Calculated properties

Crystal  System  Functional  Remark  Result
wurtzite CoO(0001) with 5.7 bridging OH per nm² (a model of native cobalt oxide)  reaction MoF6 → MoF5* + F*, 1.40 nm² periodic slab model  optB88-vdW//r2SCAN+rVV10  r2SCAN+rVV10 missed its lab check on barriers; a higher saddle may lie on the way; a lower path may exist; includes a rearrangement of the surface; other bonds change too; the saddle may be that of another motion; this method nearly closes the oxide's gap  activation barrier (from the adsorbed state) 0.31 eV
the reaction RuO3(OH)* → RuO4* + H* on Ru(10-15)  -  rev-vdW-DF2  -  O-H distance in the transition state (breaking bond) 1.38 Å; magnitude of the transition state's imaginary frequency (rigid slab) 1348 cm-1; net Bader charge on the adsorbate in the transition state -2.10 e; zero-point correction to the forward barrier -0.20 eV